Simulation summary

With DFT (r2SCAN), we obtain for an O atom (bonded to 3 In at 2.11 to 2.19 Å) in a-In₂O₃ (defect-free, quenched sample 2) (remark: such values missed their lab check; a learned potential made the glass) a ¹⁷O QCC (C_Q) of 4.17 MHz and a η_Q of 0.22.
Calculations on an O atom (bonded to 2 Ga and 1 Zn; 2.60 Å from the defect) at interstitial H (charge -1; as H on metal; nearest metals Ga at 1.7 Å, Zn at 1.9 Å, Ga at 2.4 Å, Ga at 2.6 Å and Ga at 3.2 Å) in melt-quenched amorphous InGaZnO₄ (quench rate 3 K/ps) with LAK on r2SCAN geometries (remark: such values missed their lab check; a learned potential made the glass; usually not the lowest form at this charge) yield a ¹⁷O QCC (C_Q) of 4.29 MHz.
Calculations on an O atom (bonded to 2 In and 2 Zn; 2.83 Å from the defect) at an O vacancy holding one H (charge +1; as H on metal; the missing O was bonded to 3 In and 1 Zn; nearest metals In at 2.0 Å, In at 2.3 Å, In at 2.5 Å, Zn at 2.6 Å and Zn at 2.6 Å) in amorphous InZnO_x (In/Zn = 1/1) with HSE06 on r2SCAN geometries (remark: such values missed their lab check; a learned potential made the glass) yield a ¹⁷O QCC (C_Q) of -2.47 MHz.
Calculations on an O atom (bonded to 1 In and 2 Ga at 1.80 to 2.20 Å) in amorphous multicomponent oxide with In, Ga and Zn cations in a mole ratio of 2:1:1 (defect-free, quenched sample 5) with HSE06 on r2SCAN geometries (remark: such values missed their lab check; a learned potential made the glass) yield a ¹⁷O QCC (C_Q) of 5.30 MHz.